DFT results

- orthorhombic Ba₂Au₃Sn (Pmm2, No. 25): r²SCAN plasma frequency 3.43 eV, rms Fermi velocity 6.05 ×10⁵ m/s, resistivity times mean free path 26.6 ×10⁻¹⁶ Ω m², lowest plasma frequency 2.80 eV, highest plasma frequency 3.80 eV, resistivity times mean free path along best axis 22.9 ×10⁻¹⁶ Ω m²
- Zr2IrP (P21/m): r²SCAN volume 18.2 Å³/atom
- tetragonal SrCa₂GeN (P4/mmm, No. 123): r²SCAN mean interband ε2 from 800 to 2500 nm 9.0
- orthorhombic SrY₂S₃ (Immm, No. 71): r²SCAN permittivity at 633 nm (ε1) -3.2, permittivity at 633 nm (ε2) 1.3
- tetragonal Mg₂SnSiN₄ (I4̄2m, No. 121): r²SCAN mean Bader charge (Mg) 1.69 e, mean Bader charge (Sn) 1.95 e, mean Bader charge (Si) 3.13 e, mean Bader charge (N) -2.12 e
- monoclinic K₃MoO₃(PO₄) (C2/m, No. 12): r²SCAN elastic constant (C44) 19.7 GPa, elastic constant (C55) 21.5 GPa, elastic constant (C66) 14.6 GPa, elastic constant (C15) -1.2 GPa, elastic constant (C25) 4.3 GPa, elastic constant (C35) -4.4 GPa
- orthorhombic V₁₂CrSn₃ (Pmmm, No. 47): r²SCAN shear modulus 67.4 GPa, Young's modulus 172 GPa, Poisson ratio 0.28, density 7.20 g/cm³, hydrostatic bulk modulus 128 GPa, universal anisotropy index 0.36
- tetragonal Fe₅CoRh₂ (I4/mmm, No. 139): r²SCAN plasma frequency 4.43 eV, rms Fermi velocity 6.76 ×10⁵ m/s, resistivity times mean free path 19.7 ×10⁻¹⁶ Ω m², lowest plasma frequency 4.37 eV, highest plasma frequency 4.55 eV, resistivity times mean free path along best axis 18.3 ×10⁻¹⁶ Ω m²
- monoclinic C₃H₂N₂O₃ (P2₁/c, No. 14): r2SCAN+rVV10 volume 10.5 Å³/atom
- monoclinic Zr₃CN₂ (C2/c, No. 15): HSE06 calculated band gap 0.00 eV
- TiFePd2 (P4/mmm): r²SCAN mean Bader charge (Ti) 1.44 e, mean Bader charge (Fe) 0.20 e, mean Bader charge (Pd) -0.82 e
- orthorhombic Co₅NiPt₂ (Pbam, No. 55): r²SCAN calculated band gap 0.00 eV